{"compound": "delta-TaN", "space_group": "Fm-3m", "experiment": "band gap = 0 eV (NaCl type, a metal, no gap)", "method": "HSE06", "theoretical VBM–CBM gap [eV]": 0.00}